Calculated properties

Formula & Symmetry & System & Functional & Remark & Result \\
\hline
orthorhombic Hg$_4$Ag$_2$Pd$_3$ & Fmm2 & - & MACE-MPA-0 (machine-learned potential) & - & K$_0$ 82 GPa \\
trigonal CaMn$_2$As$_2$ & P$\bar{3}$m1 & Se$_{As}$, 1 in 12 & DFT (r2SCAN) & doubtful & maximum atom-resolved spin moment 4.232 μ_B \\